Simulation summary

formula, symmetry, system, theory, remark, result
PtNb2S4Se2, C2/m, "neutral Nb vacancy, 27-atom cell", DFT-r2SCAN, -, DOS near EF (about ±0.4 eV) 0.229 states/eV per atom
Pd2CoRhAs2, No. 115, -, DFT-PBEsol, -, DOS near EF (about ±0.4 eV) 0.263 states/eV per atom
Ni3RuTi4, No. 123, -, HSE12, -, DOS near EF (about ±0.4 eV) 0.705 states/eV per atom
Mo3Ni2O8, No. 186, "Fe substitutional on Ni (4-fold site), 1 in every 4 substituted", AM05, doubtful: a label or description may not fit the structure that was computed, DOS near EF (about ±0.4 eV) 0.387 states/eV per atom; electron spin polarization in an energy window around EF -58.07 %; cell spin magnetic moment 9.998 Bohr magnetons; largest on-site spin moment 3.673 Bohr magnetons
ordered W0.5Mo0.5, No. 38, "neutral Mo vacancy (site 1 of 3), periodic cell with 36 atoms", DFT-r2SCAN, doubtful, DOS near EF (about ±0.4 eV) 0.507 states/eV per atom
CrMo7, No. 166, "W substitutional on Cr, 1 in every 4 substituted", DFT-r2SCAN, -, DOS near EF (about ±0.4 eV) 0.653 states/eV per atom
Ga4Cu3Sr2Ge, No. 115, "Si substitutional on Ga (site 1 of 3), Si doping level: 25%", DFT-HSE06, -, DOS near EF (about ±0.4 eV) 0.267 states/eV per atom
Ga2In5Te5Se2, No. 8, "Bi substitutional on In (site 4 of 5), 1 in every 15 substituted", DFT-r2SCAN, -, DOS near EF (about ±0.4 eV) 0.394 states/eV per atom